Within r2SCAN, A15 Zr3Hg is found to have a computed VBM–CBM gap of 0.00 eV.